First-principles data

NbW6 in Fmmm
functional: PBE
density of states within about 0.4 eV of the Fermi energy: 0.435 states/eV per atom

HgIn, (11-20) film, about 7 Å thick, with Ag for the outermost Hg
functional: PBE
electron work function: 3.97 eV

Ga₃Te₂Se in Cm
functional: MACE-MPA-0+D3(BJ) (machine-learned potential)
E_form: -0.39 eV per atom

zinc-blende SiGe in F-43m, (110) surface, 7.9 Å film, hydrogen-capped
functional: PBE
remark: doubtful: it includes the strain energy of another functional's geometry
surface energy γ relative to the bulk crystal and gas-phase H₂: 0.132 J/m^2

Ta₃SiC₄ in P4̄3m, gallium substituting for tantalum, 8.33% Ga
functional: PBEsol
density of states within about 0.4 eV of the Fermi energy: 0.488 states/eV per atom

GaAl2P3 in Imm2
functional: PBEsol
a-axis length: 3.861 angstrom
length of lattice vector b: 11.59 angstrom
unit cell dimension c: 5.459 angstrom

HfTiO4 in I-4m2
functional: HSEsol
calculated energy gap: 3.73 eV
measured: HfTiO4 (orthorhombic, Pbcn): optical gap 3.42 eV (film, as deposited, indirect allowed transition, XPS Hf:Ti 0.48:0.52, optical absorption)

delta′-Ti₂N, neutral nitrogen monovacancy, 30-atom cell
functional: PBE
density of states within about 0.4 eV of the Fermi energy: 0.584 states/eV per atom

Mg4Si3GeN8 in P1
functional: SevenNet-l3i5+D3(BJ) (machine-learned potential)
bulk modulus B: 172 GPa

2H-MoS2 in P63/mmc, Sc substituting for Mo, 1 in 8
functional: PBE+D3(BJ)
substitutional energy: 0.71 eV

BN in F-43m, (110) surface, 12.8 Å film
functional: PBE
E_vac − E_CBM: 4.16 eV
measured: BN (cubic, F-43m): electron affinity -0.3 eV

InF₃ in R3̄c, zinc substituting for indium, 1 in 8
functional: PBEsol+D3
remark: doubtful: it includes the strain energy of another functional's geometry
substitutional energy: 3.65 eV

ordered Sn₀.₂₅Ge₁.₇₅C in P3m1, phosphorus substituting for carbon (site 3 of 4), 25% P
functional: LDA
density of states within about 0.4 eV of the Fermi energy: 0.279 states/eV per atom

L10 PtPd, (110) surface, 13.6 Å film
functional: PBEsol
specific surface energy: 2.15 J/m^2

Ta2Mo2CN in I-4m2
functional: SevenNet-l3i5 (machine-learned potential)
E_form: -0.42 eV per atom

B20 AlPt, (001) surface, 7.3 Å film
functional: r2SCAN
density of states within about 0.2 eV of the Fermi energy: 0.325 states/eV per atom

Hf2TaWC3 in R3m
functional: r2SCAN
density of states within about 0.4 eV of the Fermi energy: 0.435 states/eV per atom

NaNO₂ in Imm2, (100) surface, 5.3 Å film
functional: r2SCAN
IP: 5.57 eV

FeI₂ in P3̄m1, indium substituting for iron, 1 in 8
functional: r2SCAN+rVV10
density of states within about 0.4 eV of the Fermi energy: 0.567 states/eV per atom
spin polarization near the Fermi level: -41.38 %
net spin magnetic moment per cell: 4.375 Bohr magnetons
maximum local spin moment: 3.484 Bohr magnetons

Fe2Co3 in I4/mmm, (001) surface, 21.3 Å film
functional: PBEsol
calculated energy gap: 0.00 eV

wurtzite SnC in P6₃mc, (112̄0) surface, 7.1 Å film, hydrogen-capped
functional: PBE0@PBE
IP: 5.61 eV

zinc blende AlAs
functional: GW (G0W0 from PBE)
calculated energy gap: 1.97 eV
measured: band gap 2.2 eV (298 K)

ordered FeSe₀.₅Te₀.₅ in P6̄m2, (112̄0) surface, 6.0 Å film
functional: PBE
density of states within about 0.2 eV of the Fermi energy: 0.876 states/eV per atom
spin polarization near the Fermi level: -17.01 %
maximum local spin moment: 2.459 Bohr magnetons

MnFeB₈ in P2/m, (110) surface, 5.0 Å film
functional: PBE
⟨dNN⟩: 1.720 angstrom
film thickness measured between the outermost atomic centers: 3.571 angstrom
shortest interatomic contact: 1.626 angstrom